Formula, Space group, Case, Functional, Result
Co2AgAl, P3m1, "uniaxial strain ∥ [1-100]: +2%, transverse dimensions constant", AM05, DOS near E_F (about ±0.2 eV) 0.826 states/eV per atom; ⟨v_F⟩ 2.888 10⁵ m/s; spin polarisation in the vicinity of the Fermi level -50.80 %; largest on-site spin moment 1.827 μ_B
HfV2Al4, I4/mmm, -, PBEsol, DOS near E_F (about ±0.2 eV) 0.492 states/eV per atom; shear modulus (VRH average) 94.75 GPa; VRH Young's modulus 231.5 GPa; second-order elastic constant C11 233.8 GPa; second-order elastic constant C12 123.6 GPa; second-order elastic constant C13 65.99 GPa